crystal & symmetry & system & theory & remark & result \\
\hline
bare Si(100), with buckled dimers (p(2×2)) & - & surface Si atom (bonded to 3 Si, and to F of the adsorbate; 0.3 Å below the adsorbate-free surface's top heavy atom) beside reacted HF (split into F (on Si) and H (on Si)), coverage 0.85 per nm² & HSE06 ΔSCF on r2SCAN+rVV10 geometries & other products may be lower & silicon 2p3/2 ionisation energy referred to the adsorbate-free surface's vacuum level after calibration against a single measured line 105.61 eV; binding energy offset of the silicon 2p3/2 photoemission peak from the substrate's own peak 1.32 eV \\
MoOCl(ads) → MoO(ads) + Cl(ads) on the Mo(110) surface & - & - & rev-vdW-DF2 & - & stretched Mo-Cl bond length in the TS geometry (bond breaking) 4.13 Å; imaginary frequency of the transition state (magnitude, rigid slab) 69 cm^-1; Q_ads^TS (Bader, net) -1.47 e; ZPE correction to Ea,fwd -0.01 eV \\
cyclo[C(CH₃)(SiCl₂)CHCHCHCH]* dissociation to cyclo[C(CH₃)(SiCl)CHCHCHCH]* + Cl* over the Sc/Si-terminated (010) surface of ScSi (indexed with c < a < b) & - & - & rev-vdW-DF2 & this method missed its lab check & activation energy (Ea) relative to the adsorbed reactant state 0.30 eV \\
amorphous Ga2O3 & - & Ga atom (with a share of the trapped electrons; neighbours O at 1.91, 2.03, 2.05 and 2.11 Å; nearest metal Ga at 2.41 Å; 4.09 Å from the defect) at interstitial H (charge -1; as a hydroxyl; nearest metals Ga at 2.5 Å, Ga at 2.6 Å, Ga at 2.6 Å, Ga at 2.7 Å and Ga at 3.0 Å) & LAK ΔSCF on r2SCAN geometries & not checked against measurements; a learned potential made the glass; metals trap two of the electrons, and in HSE06 such forms are almost never as stable as charge +1; without the cell's charged background, about 0.2 eV higher per unit of positive charge & Ga 2p chemical shift in binding energy, referenced to the average of all Ga sites in the defect-free film -0.43 eV \\
amorphous Ta₂O₅ with 4.7 OH/nm² & - & reaction O-H* + Hf(NMe2)4 → O-Hf(NMe2)3* + HNMe2 (Hf(NMe2)4 = tetrakis(dimethylamido)hafnium) at a full inhibitor layer of acetylacetone (enol) (bound by Hacac + OH* → C5H7O2* + H2O; 3.1 per nm²), less one molecule per cell,, 1.27 nm² periodic slab model & optB88-vdW//r2SCAN+rVV10 & not checked against measurements; one patch of a glass that a learned potential made; other bonds change too; the slab has a lower form & ETS relative to the separated reactants -2.31 eV; reaction energy from the separated reactants to the adsorbed products -2.82 eV; reaction energy from the separated reactants to the separated products -1.98 eV \\
alpha-quartz SiO2 & P3221 & Sn on Si's site next to a vacancy of O, net spin 1 μB at charge -1 and 0 μB at charge -2 & HSE06 + one-dimensional multiphonon theory & the same atoms are lower as another defect; the repulsion is overstated; such values missed their lab check badly, and real capture can be far faster & σn (direct multiphonon, 300 K, q = -1) 9.5e-21 cm²; σn (direct multiphonon, 150 K, q = -1) 2.2e-22 cm²; σn (direct multiphonon, 450 K, q = -1) 5.5e-20 cm²; electron capture coefficient Cn at 300 K by direct multiphonon capture, initial charge state -1 1.6e-13 cm³/s; thermal activation energy of σn near 300 K, electron capture at q = -1 0.12 eV \\
bare Ru(0001) & - & reaction Hf(NMe2)4 → C8H23HfN4* + H* (by C-H scission; Hf(NMe2)4 = tetrakis(dimethylamido)hafnium) at a full inhibitor layer of HCOOH (bound by HCOOH → CHO2* + ½ H2; 7.6 per nm²), less one molecule per cell,, 1.57 nm² cell, gas at 10 Pa & transition-state theory on optB88-vdW//r2SCAN+rVV10 & not checked against measurements; assumes that the H is carried off; the inhibitors move aside, over an unknown barrier; with estimated vibrations & log10(r_net / s⁻¹) per site at 150 °C, competing reactions neglected 1.0; log10(r_net / s⁻¹) per site at 250 °C, competing reactions neglected -0.5; log10(r_net / s⁻¹) per site at 350 °C, competing reactions neglected -1.4 \\
fcc Ir Σ9 (221)[11̄0] symmetrical tilt grain boundary with F impurity & - & one impurity atom per 0.89 nm² & DFT-r2SCAN & only its sign was checked against measurements & Rice-Wang strengthening energy per solute atom (positive = strengthening, negative = embrittling), solute left at its as-cleaved site -1.94 eV; W_sep(segregated) − W_sep(clean), as-cleaved solute position -0.35 J m-2 \\
pristine W(110) & - & surface W atom (bonded to 10 W, and to Si of the adsorbate; level with the adsorbate-free surface's top heavy atom) beside the adsorbed product of the step SiMe3(NMe2) → SiMe3* + NMe2*, coverage 0.88 × 10¹⁴ cm⁻² & RPBE ΔSCF on r2SCAN+rVV10 geometries & its lab check passed, but had no case like this; the product may have lower forms & W 4f7/2 BE (vs. EF, one-point calibration to experiment) 31.04 eV; binding energy offset of the tungsten 4f7/2 photoemission peak from the substrate's own peak -0.35 eV \\
surface reaction Al(N(CH₃)₂)3(ads) → Al(N(CH₃)₂)2(ads) + N(CH₃)₂(ads) on CoAl(110) with mixed Al/Co termination & - & - & harmonic transition-state theory on optB88-vdW//rev-vdW-DF2 & the same calculation in rev-vdW-DF2 missed its lab check on barriers; the program warned about an electronic state; the barrier may be far too high, as the path may not begin at the reactant's lowest pose & log10 k_fwd (s⁻¹) at 200 °C 5.6; log10 k_fwd (s⁻¹) at 300 °C 6.7; log10 k_fwd (s⁻¹) at 400 °C 7.5; log10 of the reverse reaction rate per site in s⁻¹ at unit coverages and 300 °C 7.3; reactive sticking coefficient at 300 °C (log10) 0.0 \\
neutral He atom interacting with a neutral Kr atom in vacuum & - & lowest-energy electronic solution found, vs. two non-interacting atoms & scalar-relativistic Hartree-Fock & the same calculation in r2SCAN missed its lab check on noble gases' repulsion below 80 eV & E_int at R = 1.3 Å 10.85 eV; E_int at R = 1.4 Å 7.984 eV; E_int at R = 1.5 Å 5.833 eV; E_int at R = 1.6 Å 4.231 eV; E_int at R = 1.8 Å 2.189 eV; E_int at R = 2 Å 1.112 eV \\
BaSn₅ & No. 191 & DFT-r2SCAN optimised crystal structure & HSE06 + Boltzmann transport with a constant mean free path & the same calculation in r2SCAN missed its lab check; so anisotropic that a polycrystal's value can lie far from the mean & weak-field ordinary Hall coefficient at 295 K with the magnetic field along the a axis 1.02 ×10⁻¹⁰ m³/C; ordinary Hall resistivity per unit field ρH/B at 295 K for weak B along c (negative for electron-like conduction) -0.074 ×10⁻¹⁰ m³/C; direction-averaged ordinary low-field Hall coefficient RH at 295 K (negative for electrons) 0.653 ×10⁻¹⁰ m³/C \\
a-InGaZnO₄ cooled at a rate of 270 × 10¹² K/s & - & O atom (bonded to 2 Ga and 1 Zn; 3.41 Å from the defect) at an O vacancy holding one H (charge -1; as H on metal; the missing O was bonded to 2 In, 1 Ga and 1 Zn; nearest metals Zn at 1.8 Å, In at 1.8 Å, Ga at 1.9 Å, In at 2.7 Å and Ga at 3.3 Å) & DFT-r2SCAN & such values missed their lab check; a learned potential made the glass; it may ionize in a larger cell; metals trap two of the electrons, and in HSE06 such forms are almost never as stable as charge +1; includes a lasting rearrangement of the glass & ¹⁷O QCC (C_Q) 4.89 MHz; quadrupolar asymmetry 0.44 \\
SiO₂-covered Si(001) (model #3) & - & O atom (bonded to 2 Si at 1.62 to 1.64 Å with an angle of 132°; 5.3 Å from the defect's centre; 1.6 Å into the amorphous SiO2 from the interface) at a regular Si-Si bond with added F (charge 0; spin moment 1 μB; 0.5 Å into the Si from the interface) in a stack & PBEsol ΔSCF on HSE06 geometries & atoms' shifts narrowly missed their lab check; one small model of the interface; the passivant doesn't stay bonded at the defect; the named bond stays whole, and another breaks & initial-state O 1s CLS vs. the mean line of the defect-free a-SiO₂ interior -0.11 eV; O 1s final-state shift, referenced to the mean peak position in the interior of the pristine amorphous SiO₂ -0.76 eV \\
A-La₂O₃ & - & point defect Gd(La) & DFT-r2SCAN & - & N_unpaired (excluding 4f, q = +2) 0.0; N_unpaired (excluding 4f, q = 0) 0.0; N_unpaired (excluding 4f, q = -1) 1 \\
gaseous InCl(OtBu)⁺ & - & singlet, cation of: (tert-butoxo)chloroindium & ωB97X-D3(BJ) & the ion is at best metastable & d(In–Cl) 2.204 Å; d(In–O) 1.896 Å; angle between the In–Cl and In–O bonds 174 ° \\
antiparallel-stacked ZrSe₂ bilayer in the AbC AcB configuration & - & ε_biaxial = +4%, registry given bottom first, anions in caps & rev-vdW-DF2 & not checked against measurements & energy of the valence band top measured from the vacuum level above -6.004 eV; EC − E_vac,top -5.233 eV \\
P segregant at the coincidence interface between Cu(111) and β-Si₃N₄(0001) & - & 1 solute per 0.50 nm², 9:1 surface unit cell match, twist angle 0°, Si₃N₄ strain -0.3% and -0.3% & DFT-PBEsol & the same calculation in r2SCAN missed its lab check; an idealized interface, with no sites tried inside the Si3N4; the conductor would break within itself first; the fracture surfaces are metastable & ΔW_sep per solute atom (Rice-Wang), solute on the Cu fracture surface, negative for embrittlement -0.74 eV \\
gas-phase reaction WO2(OiPr)2 → WO2H(OiPr) + Me2CO & - & - & ωB97M-V//PBE0-D3(BJ) & not checked against measurements & ΔH^‡(298 K), single step 173.5 kJ/mol; Δ‡G (one step, 298 K, 1 bar) 174 kJ/mol; Δ‡G (one step, 500 K, 1 bar) 173 kJ/mol; Δ‡G (one step, 700 K, 1 bar) 173 kJ/mol \\
Si–O bond-breaking reaction between the F⁻ ion and Si(OH)₂F-OH under aqueous conditions & - & 3 additional explicit water molecules, 1 M etchant, associative pathway, not the lowest path found & ωB97M-V/SMD//B3LYP-D4 & this method missed its lab check & Δ‡G at 25 °C (greatest increase from the reactants or any preceding local minimum) 78.3 kJ/mol \\
neutral H atom interacting with a neutral Te atom in vacuum & - & lowest-energy electronic solution found, vs. two non-interacting atoms & scalar-relativistic r2SCAN & not checked against measurements & E_int at R = 1.2 Å 0.826 eV; E_int at R = 1.3 Å -1.029 eV; E_int at R = 1.4 Å -2.117 eV \\
MgO & Fm-3m & Gd on Mg's site, charge +1, no free-carrier scattering, 1e20 defects/cm³ & PBEsol (partly with r2SCAN force constants) + T-matrix and Boltzmann transport & the same calculation in r2SCAN missed its lab check on dopants that give free carriers; the defect's scattering is probably a little low & mean inverse phonon lifetime at 2 THz from defect-induced force-constant changes alone 0.10 ns⁻¹; mean inverse phonon lifetime at 3 THz from defect-induced force-constant changes alone 0.78 ns⁻¹; mean inverse phonon lifetime at 4 THz from defect-induced force-constant changes alone 3.3 ns⁻¹; mean inverse phonon lifetime at 6 THz from defect-induced force-constant changes alone 27 ns⁻¹; mean inverse phonon lifetime at 8 THz from defect-induced force-constant changes alone 110 ns⁻¹; mean inverse phonon lifetime at 12 THz from defect-induced force-constant changes alone 200 ns⁻¹ \\
CuAu-I ordered InGaAs2 & P-4m2 & P migration by the vacancy mechanism, an ordered alloy, path: the lowest for long-range travel within one plane, on As's site, paired with a vacancy of As, charge +1 & DFT-r2SCAN & not checked against measurements & migration energy barrier 2.47 eV \\
reactant complex of the gas-phase reaction Si(CH3)3(NHSi(CH3)3) + cyclo[OSiH2OSiH2] → Si(CH3)3(NHSiH2OSiH2OSi(CH3)3) & - & singlet; second reactant: a molecular model of a siloxane ring of two Si; surface modeled: silica & ωB97X-D3(BJ) & - & r(Si–N) of the scissile bond 1.79 Å; Mayer bond order of the reaction's scissile Si–N bond 0.90; r(Si–O) of the scissile bond 1.71 Å; Mayer bond order of the reaction's scissile Si–O bond 0.97; separation of the silicon and oxygen atoms between which the reaction forms a bond 3.43 Å; Mayer bond order of the Si–O bond formed in the reaction 0.00 \\